Formula, System, Theory, Remark, "Lower estimate of log10 of the relative uptake rate, W(110) vs. SiOCH, at T = 250 °C", "Lower estimate of log10 of the relative uptake rate, W(110) vs. SiOCH, at T = 350 °C", Upper limit of log10(R_W(110)/R_SiOCH) for uptake at 250 °C, Upper limit of log10(R_W(110)/R_SiOCH) for uptake at 350 °C
"bare W(110) versus methylated amorphous SiO2 (a model of SiOCH), with 2.8 Si-CH3 and 1.4 OH per nm²", "initial uptake of tricarbonyl(2,3-dimethylbutadiene)ruthenium with no inhibitor, precursor at 10 Pa", transition-state theory on optB88-vdW//r2SCAN+rVV10 (no better than guessing on published processes), "r2SCAN+rVV10 missed its lab check on sticking probabilities; first steps on ideal surfaces, not a film's selectivity; one patch of a glass that a learned potential made; the limits are for a further step that takes 1 s or no time; the slab may have a lower form; this approach missed its lab check on selectivity; uptake on SiOCH may be too low; uptake on W(110) may be too high", 9.7, 9.2, 11.5, 11.7